Simulation summary

When gaseous In(OiPr)2 (name: diisopropoxoindium) is calculated with binary-encounter-Bethe (BEB) theory on Hartree-Fock orbitals with an ωB97M-V threshold (remark: this method missed its lab check), the peak total electron-impact ionization cross section is 22.4 Å².
We ran binary-encounter-Bethe (BEB) theory on Hartree-Fock orbitals with an ωB97M-V threshold on gaseous CrO2(NMe2)2 (name: bis(dimethylamido)dioxochromium) (remark: not checked against measurements; its ionization threshold is unsure) and found that its peak total electron-impact ionization cross section is 20.0 Å² and its electron energy at the peak of the ionization cross section is 86 eV.
When gaseous AsH2(OH) (name: hydroxyarsine) is calculated with binary-encounter-Bethe (BEB) theory on Hartree-Fock orbitals with an ωB97M-V threshold (remark: this method missed its lab check), the peak total electron-impact ionization cross section is 6.09 Å².
When gaseous GaMe(NMe3) (name: methyl(trimethylamine)gallium) is calculated with binary-encounter-Bethe (BEB) theory on G0W0 levels//ωB97X-D3(BJ) (remark: this method missed its lab check), the peak total electron-impact ionization cross section is 19.0 Å².
When gaseous SnI4 (name: tin tetraiodide) is calculated with binary-encounter-Bethe (BEB) theory on Hartree-Fock orbitals with an ωB97M-V threshold (remark: this method missed its lab check), the peak total electron-impact ionization cross section is 24.1 Å².
We ran binary-encounter-Bethe (BEB) theory on Hartree-Fock orbitals with an ωB97M-V threshold on gaseous ZnI2 (name: zinc diiodide) (remark: this method missed its lab check) and found that its peak total electron-impact ionization cross section is 13.0 Å².
We ran binary-encounter-Bethe (BEB) theory on G0W0 levels//ωB97X-D3(BJ) on gaseous HfCl(NH2)3 (name: triamidochlorohafnium) (remark: not checked against measurements) and found that its peak total electron-impact ionization cross section is 16.9 Å² and its electron energy at the peak of the ionization cross section is 72 eV.
When gaseous ZnEt(nBu) (name: butyl(ethyl)zinc) is calculated with binary-encounter-Bethe (BEB) theory on G0W0 levels//ωB97X-D3(BJ) (remark: this method missed its lab check), the peak total electron-impact ionization cross section is 21.2 Å².
We ran binary-encounter-Bethe (BEB) theory on G0W0 levels//ωB97X-D3(BJ) on gaseous ZnMeCl (name: chloro(methyl)zinc) (remark: this method missed its lab check) and found that its peak total electron-impact ionization cross section is 9.55 Å².
When gaseous BMe2(NHMe) (name: dimethyl(methylamino)borane) is calculated with binary-encounter-Bethe (BEB) theory on G0W0 levels//ωB97X-D3(BJ) (remark: this method missed its lab check), the peak total electron-impact ionization cross section is 14.1 Å².
We ran binary-encounter-Bethe (BEB) theory on G0W0 levels//ωB97X-D3(BJ) on gaseous ZnEt2(thf) (name: diethyl(tetrahydrofuran)zinc) (remark: this method missed its lab check) and found that its peak total electron-impact ionization cross section is 28.1 Å².
When gaseous COBr (name: bromooxocarbon) is calculated with binary-encounter-Bethe (BEB) theory on G0W0 levels//ωB97X-D3(BJ) (remark: this method missed its lab check), the peak total electron-impact ionization cross section is 7.11 Å².
We ran binary-encounter-Bethe (BEB) theory on G0W0 levels//ωB97X-D3(BJ) on gaseous AlCl(NMe2)2 (name: chlorobis(dimethylamido)aluminium) (remark: this method missed its lab check) and found that its peak total electron-impact ionization cross section is 23.3 Å².
When gaseous NbF3Cl2 (name: dichlorotrifluoroniobium) is calculated with binary-encounter-Bethe (BEB) theory on G0W0 levels//ωB97X-D3(BJ) (remark: not checked against measurements), the peak total electron-impact ionization cross section is 13.5 Å² and the electron energy at the peak of the ionization cross section is 90 eV.
We ran binary-encounter-Bethe (BEB) theory on Hartree-Fock orbitals with an ωB97M-V threshold on gaseous GaMe2(hmds) (name: (bis(trimethylsilyl)amido)dimethylgallium) (remark: this method missed its lab check) and found that its peak total electron-impact ionization cross section is 33.9 Å².
We ran binary-encounter-Bethe (BEB) theory on G0W0 levels//ωB97X-D3(BJ) on gaseous B2(OH)4 (name: tetrahydroxydiboron) (remark: this method missed its lab check) and found that its peak total electron-impact ionization cross section is 11.2 Å².
We ran binary-encounter-Bethe (BEB) theory on G0W0 levels//ωB97X-D3(BJ) on gaseous TaCl4(OtBu) (name: (tert-butoxo)tetrachlorotantalum) (remark: not checked against measurements) and found that its peak total electron-impact ionization cross section is 30.8 Å² and its electron energy at the peak of the ionization cross section is 72 eV.
We ran binary-encounter-Bethe (BEB) theory on G0W0 levels//ωB97X-D3(BJ) on gaseous Ta(NEtMe) (name: (ethylmethylamido)tantalum) (remark: not checked against measurements) and found that its peak total electron-impact ionization cross section is 19.2 Å² and its electron energy at the peak of the ionization cross section is 62 eV.
We ran binary-encounter-Bethe (BEB) theory on Hartree-Fock orbitals with an ωB97M-V threshold on gaseous SnMe2(vinyl) (name: dimethyl(vinyl)tin) (remark: this method missed its lab check) and found that its peak total electron-impact ionization cross section is 15.2 Å².
We ran binary-encounter-Bethe (BEB) theory on Hartree-Fock orbitals with an ωB97M-V threshold on gaseous CHClBrI (name: bromochloroiodomethane) (remark: this method missed its lab check) and found that its peak total electron-impact ionization cross section is 14.0 Å².
When gaseous LiF (name: lithium fluoride) is calculated with binary-encounter-Bethe (BEB) theory on Hartree-Fock orbitals with an ωB97M-V threshold (remark: this method missed its lab check), the peak total electron-impact ionization cross section is 2.99 Å².
When gaseous SeOBr2 (name: dibromooxoselenium) is calculated with binary-encounter-Bethe (BEB) theory on Hartree-Fock orbitals with an ωB97M-V threshold (remark: this method missed its lab check), the peak total electron-impact ionization cross section is 11.9 Å².
We ran binary-encounter-Bethe (BEB) theory on G0W0 levels//ωB97X-D3(BJ) on gaseous ZnEt(vinyl) (name: ethyl(vinyl)zinc) (remark: this method missed its lab check) and found that its peak total electron-impact ionization cross section is 14.5 Å².
When gaseous MnF3 (name: manganese trifluoride) is calculated with binary-encounter-Bethe (BEB) theory on G0W0 levels//ωB97X-D3(BJ) (remark: not checked against measurements), the peak total electron-impact ionization cross section is 6.94 Å² and the electron energy at the peak of the ionization cross section is 120 eV.
When gaseous Cr(acac) (name: (acetylacetonato)chromium) is calculated with binary-encounter-Bethe (BEB) theory on G0W0 levels//ωB97X-D3(BJ) (remark: not checked against measurements), the peak total electron-impact ionization cross section is 21.4 Å² and the electron energy at the peak of the ionization cross section is 80 eV.
When gaseous GaH3(thf) (name: trihydrido(tetrahydrofuran)gallium) is calculated with binary-encounter-Bethe (BEB) theory on Hartree-Fock orbitals with an ωB97M-V threshold (remark: this method missed its lab check), the peak total electron-impact ionization cross section is 15.1 Å².
When gaseous SOBr (name: bromooxosulfur) is calculated with binary-encounter-Bethe (BEB) theory on G0W0 levels//ωB97X-D3(BJ) (remark: this method missed its lab check), the peak total electron-impact ionization cross section is 8.75 Å².
We ran binary-encounter-Bethe (BEB) theory on G0W0 levels//ωB97X-D3(BJ) on gaseous Ge(CH2Ph)Cl3 (name: (benzyl)trichlorogermane) (remark: this method missed its lab check) and found that its peak total electron-impact ionization cross section is 29.6 Å².
We ran binary-encounter-Bethe (BEB) theory on G0W0 levels//ωB97X-D3(BJ) on gaseous TaCl4(O2CH) (name: tetrachloro(formato)tantalum) (remark: not checked against measurements) and found that its peak total electron-impact ionization cross section is 22.2 Å² and its electron energy at the peak of the ionization cross section is 76 eV.
We ran binary-encounter-Bethe (BEB) theory on Hartree-Fock orbitals with an ωB97M-V threshold on gaseous SiEt(NMe2)2 (name: bis(dimethylamido)(ethyl)silicon) (remark: this method missed its lab check) and found that its peak total electron-impact ionization cross section is 24.2 Å².
We ran binary-encounter-Bethe (BEB) theory on Hartree-Fock orbitals with an ωB97M-V threshold on gaseous SnEt2 (name: diethyltin) (remark: this method missed its lab check) and found that its peak total electron-impact ionization cross section is 16.0 Å².
When gaseous Sr(allyl)2 (name: bis(allyl)strontium) is calculated with binary-encounter-Bethe (BEB) theory on G0W0 levels//ωB97X-D3(BJ) (remark: this method missed its lab check), the peak total electron-impact ionization cross section is 21.3 Å².